Simulation summary

Ru(PF3)3* dissociation into Ru(PF3)2* and PF3* on the Al/Ru-terminated RuAl(110) surface; rev-vdW-DF2; stretched Ru-P bond length in the TS geometry (bond breaking) 3.66 Å; ν‡ (magnitude of the imaginary frequency, fixed slab) 16 1/cm; total net Bader charge of the adsorbed species in the TS geometry -0.59 e; ZPE(TS) − ZPE(reactant state) -0.01 eV